The ligand transfer F* + BCl3 → Cl* + BFCl2, which hands Cl to a top Zn atom (originally bonded to 4 F and 1 O; already with 1 Cl in place of as many F) on fluorinated wz-ZnO(10-10), 11.9 F nm⁻² (A = 1.34 nm² per surface cell) was studied in ωB97M-V//r²SCAN+rVV10 (remark: not checked against measurements; the surface is metastable, as it has a lower form), where its adsorption energy before reaction (negative if bound) equals -0.69 eV, its reaction energy (from the separated reactants to the separated products) equals -1.05 eV, its reaction energy (from the separated reactants to the adsorbed products, before desorption) equals -1.52 eV and its desorption energy of the gaseous product equals 0.46 eV.
Within rev-vdW-DF2//r²SCAN+rVV10, the etch step *NH + HF(g) → F (on 1 Ga) + *NH-H (HF splitting its H-F bond) on OH- and H-covered (10-10) face of GaN (one OH on each topmost gallium, one H on each topmost nitrogen) (0.99 nm² slab model) (remark: not checked against measurements) is found to have an adsorption energy before reaction (negative if bound) of -0.79 eV and a reaction energy (from the separated reactants to the product) of 0.80 eV.
Within r²SCAN+rVV10, the reaction H(g) + SiH2Cl* → SiH2* + HCl(g) (abstraction by a radical) at a surface C atom on otherwise H-covered diamond(110) (a neighbouring C bears H, 1.07 nm² cell) (remark: not checked against measurements) is found to have an adsorption energy before reaction (negative if bound) of -0.11 eV, a reaction energy (from the separated reactants to the separated products) of -0.06 eV, a reaction energy (from the separated reactants to the adsorbed products, before desorption) of -0.22 eV and a desorption energy of the gaseous product of 0.17 eV.
Within r²SCAN+rVV10, the etch step HBr(g) → Br (on 1 Ga) + H (on 1 OH) (HBr splitting its H-Br bond, starting over Ga and O) on hydroxylated β-Ga2O3(010) with 5.8 terminal and 5.8 bridging OH per nm² (1.37 nm² slab model) (remark: not checked against measurements) is found to have an adsorption energy before reaction (negative if bound) of -0.44 eV.
The reaction O-H* + ZnEt2 → O-ZnEt* + C2H6 (first ligand exchange) on trimethylsilylated α-cristobalite SiO2(101), with 2.4 OSiMe3 and 2.4 OH per nm² (lateral cell size 1.63 nm²) was studied in r²SCAN+rVV10 (remark: not checked against measurements), where its adsorption energy before reaction (negative if bound) equals -0.77 eV, its reaction energy (from the separated reactants to the separated products) equals -1.42 eV, its reaction energy (from the separated reactants to the adsorbed products, before desorption) equals -1.67 eV and its desorption energy of the gaseous product equals 0.25 eV.
The ligand transfer F* + Al(C2H5)3 → C2H5* + AlF(C2H5)2, which hands C2H5 to a top Zr atom (originally bonded to 6 F) on beta-ZrF4 (100) (A = 1.54 nm² per surface cell) was studied in HSE06-D3(BJ)//r²SCAN+rVV10 (remark: not checked against measurements), where its adsorption energy before reaction (negative if bound) equals -0.86 eV, its reaction energy (from the separated reactants to the adsorbed products, before desorption) equals -1.76 eV and its reaction energy (from the separated reactants to the separated products, in the surface's lowest form found) equals -0.12 eV.
Within HSE06-D3(BJ)//r²SCAN+rVV10, the etch step *Al + *NH2 + HF(g) → *Al-F + NH3(g) (HF turning NH2 into NH3; once the site has reacted with 1 HF) on OH- and H-covered (10-10) face of AlN (one OH on each topmost aluminum, one H on each topmost nitrogen) (0.93 nm² slab model) (remark: not checked against measurements; the surface is metastable, as it has a lower form) is found to have an adsorption energy before reaction (negative if bound) of -0.68 eV, a reaction energy (from the separated reactants to the separated products) of -1.07 eV and a reaction energy (from the separated reactants to the separated products, at the best site found) of -1.07 eV.
Within r²SCAN+rVV10, the reaction Ga(CH3)3(g) + H* → Ga(CH3)2* + CH4(g) (exchange with a surface group; the two bonds swap partners) at a surface Ge atom on H-covered Ge(111) (1.25 nm² cell) (remark: not checked against measurements) is found to have an adsorption energy before reaction (negative if bound) of -0.41 eV, a reaction energy (from the separated reactants to the separated products) of -1.11 eV, a reaction energy (from the separated reactants to the adsorbed products, before desorption) of -1.28 eV and a desorption energy of the gaseous product of 0.17 eV.
The etch step (*N)HfF3 + HCl(g) → *NH + HfClF3(g) (HCl breaking the last Hf-N back bond; once the site has reacted with 2 HF; Hf in place of the reacting Si atom; the site also has a dative bond to *NH2) on β-Si3N4(0001) with 6.0 NH2 and 6.0 NH per nm² (1.50 nm² cell) was studied in HSE06-D3(BJ)//r²SCAN+rVV10 (remark: not checked against measurements; a proton is already shared or passed in the adsorbed state), where its adsorption energy before reaction (negative if bound) equals -1.13 eV.
Within HSE06-D3(BJ)//r²SCAN+rVV10, the etch step CH3Cl(g) → CH3 (on 1 O) + Cl (on 1 Al), with the surface's O-Al and O-Al formed (CH3Cl breaking its C-Cl bond) on bare α-Al2O3(0001) (1.37 nm² cell) (remark: not checked against measurements) is found to have an adsorption energy before reaction (negative if bound) of -1.00 eV and a reaction energy (from the separated reactants to the product) of -1.93 eV.
Within HSE06-D3(BJ)//r²SCAN+rVV10, the etch step (*Si)(*SiH)2Si• + HBr(g) → (*Si)(*SiH)2SiBr + H(g) (the dangling bond taking Br from HBr) on Si(110) surface with each topmost Si atom bonded to one H atom (1.25 nm² slab model) (remark: not checked against measurements) is found to have an adsorption energy before reaction (negative if bound) of -0.32 eV, a reaction energy (from the separated reactants to the separated products) of 0.17 eV, a reaction energy (from the separated reactants to the adsorbed products, before desorption) of 0.17 eV and a desorption energy of the gaseous product of 0.00 eV.
Within RPBE//r²SCAN+rVV10, the etch step Cl(g) → Cl (on its neighbour Si), with none of the surface's bonds parted (the first reaction of Cl• near the Si-Si back bond of (*Ge)(*GeCl)(*Si)SiCl) on Si0.5Ge0.5(100)-(2×1) with its dimer atoms each bearing one Cl (A = 1.22 nm² per surface cell) (remark: not checked against measurements; one random arrangement of the alloy; without the halogen atom's spin-orbit coupling) is found to have an adsorption energy before reaction (negative if bound) of -0.13 eV.
Within RPBE//r²SCAN+rVV10, the etch step NF3(g) → F (on 1 Ge) + NF2 (on 1 O) (NF3 breaking its N-F bond) on bare rutile GeO2(110) (1.07 nm² cell) (remark: not checked against measurements; sensitive to the slab's thickness) is found to have an adsorption energy before reaction (negative if bound) of 0.27 eV and a reaction energy (from the separated reactants to the product) of -0.74 eV.
The reaction O-H* + Ta(NtBu)(NEt2)3 → O-Ta(NtBu)(NEt2)2* + HNEt2 (first ligand exchange) on amorphous HfO2 with 6.7 OH per nm² (1.19 nm² cell) was studied in HSE06-D3(BJ)//r²SCAN+rVV10 (remark: not checked against measurements; one patch of a glass that a learned potential made), where its adsorption energy before reaction (negative if bound) equals -1.89 eV and its reaction energy (from the separated reactants to the separated products, at the best site found) equals -2.27 eV.
The ligand transfer F* + Si(CH3)3(NMe2) → NMe2* + SiF(CH3)3, which hands NMe2 to a top Zr atom (originally bonded to 5 F and 3 O) on fluorinated m-ZrO2(-111), F areal density 18.0 × 10¹⁴ cm⁻² (A = 1.33 nm² per surface cell) was studied in HSE06-D3(BJ)//r²SCAN+rVV10 (remark: not checked against measurements; the starting site has a lower form; the surface is metastable, as it has a lower form), where its adsorption energy before reaction (negative if bound) equals -0.69 eV, its reaction energy (from the separated reactants to the separated products) equals -0.12 eV, its reaction energy (from the separated reactants to the adsorbed products, before desorption) equals -0.49 eV, its desorption energy of the gaseous product equals 0.37 eV and its reaction energy (from the separated reactants to the separated products, in the surface's lowest form found) equals -0.21 eV.
The ligand transfer F* + HI → I* + HF, which hands I to a top Hf atom (originally bonded to 6 F) on (100) facet of HfF4 (A = 1.52 nm² per surface cell) was studied in r²SCAN+rVV10 (remark: not checked against measurements), where its adsorption energy before reaction (negative if bound) equals -0.67 eV, its reaction energy (from the separated reactants to the separated products) equals 0.39 eV, its reaction energy (from the separated reactants to the adsorbed products, before desorption) equals -0.17 eV and its desorption energy of the gaseous product equals 0.56 eV.
Within r²SCAN+rVV10, the ligand transfer F* + CCl4 → Cl* + CFCl3, which hands Cl to a top Al atom (originally bonded to 5 F) on α-AlF3(01-12), 5c site (A = 1.92 nm² per surface cell) (remark: not checked against measurements) is found to have an adsorption energy before reaction (negative if bound) of -0.69 eV and a reaction energy (from the separated reactants to the adsorbed products, before desorption) of -0.21 eV.
Within HSE06-D3(BJ)//r²SCAN+rVV10, the ligand transfer Cl* + H(Me2amd) → Me2amd* + HCl (Me2amd = N,N'-dimethylacetamidinate), which hands Me2amd to a top La atom (originally bonded to 8 Cl) on (10-10) facet of LaCl3 (A = 1.96 nm² per surface cell) (remark: not checked against measurements) is found to have an adsorption energy before reaction (negative if bound) of -1.51 eV, a reaction energy (from the separated reactants to the separated products) of 0.52 eV, a reaction energy (from the separated reactants to the adsorbed products, before desorption) of 0.28 eV and a desorption energy of the gaseous product of 0.24 eV.
The reaction AsH3(g) + Cl* → AsH2* + HCl(g) (exchange with a surface group; the molecule's H atom bonds to the surface group's Cl atom, and the rest of the molecule stays on the surface) at a surface In atom on otherwise clean InP(111)A-2×2 (a neighbouring P bears H, 1.80 nm² cell) was studied in RPBE//r²SCAN+rVV10 (remark: not checked against measurements), where its adsorption energy before reaction (negative if bound) equals -0.07 eV, its reaction energy (from the separated reactants to the separated products) equals 0.94 eV, its reaction energy (from the separated reactants to the adsorbed products, before desorption) equals 0.87 eV and its desorption energy of the gaseous product equals 0.06 eV.
The reaction O-H* + AlCl3 → O-AlCl2* + HCl (first ligand exchange) on hydroxylated anatase TiO2(001), with 4.7 terminal OH per nm² (1.28 nm² cell) was studied in rev-vdW-DF2//r²SCAN+rVV10 (remark: not checked against measurements), where its adsorption energy before reaction (negative if bound) equals -2.00 eV, its reaction energy (from the separated reactants to the separated products) equals -1.45 eV, its reaction energy (from the separated reactants to the adsorbed products, before desorption) equals -1.72 eV and its desorption energy of the gaseous product equals 0.27 eV.
The ligand transfer F* + HBr → Br* + HF, which hands Br to a top Mg atom (originally bonded to 5 F) on (110) facet of MgF2 (A = 1.58 nm² per surface cell) was studied in HSE06-D3(BJ)//r²SCAN+rVV10 (remark: not checked against measurements), where its adsorption energy before reaction (negative if bound) equals -0.83 eV.
The reaction H(g) + SiH2Cl* → SiH2* + HCl(g) (abstraction by a radical) at a surface Si atom on otherwise H-covered 4H-SiC(11-20) (a neighbouring C bears H, 1.07 nm² cell) was studied in RPBE//r²SCAN+rVV10 (remark: not checked against measurements; the reference surface relaxed to a lower form), where its adsorption energy before reaction (negative if bound) equals 0.02 eV and its reaction energy (from the separated reactants to the separated products) equals -0.27 eV.
Within rev-vdW-DF2//r²SCAN+rVV10, the etch step ClF3(g) → ClF2 (near the surface, with no covalent bond to it) + F (on 1 Se), where the ClF2 is held as an anion (ClF3 breaking its Cl-F bond) on monolayer MoSe2 (1.51 nm² cell) (remark: not checked against measurements) is found to have an adsorption energy before reaction (negative if bound) of -0.50 eV and a reaction energy (from the separated reactants to the product) of -1.04 eV.
Within rev-vdW-DF2//r²SCAN+rVV10, the reaction MoOCl4 → MoOCl3* + Cl* (dissociative adsorption) on clean Al(111) (lateral cell area of 1.10 nm²) (remark: not checked against measurements) is found to have an adsorption energy before reaction (negative if bound) of -3.21 eV.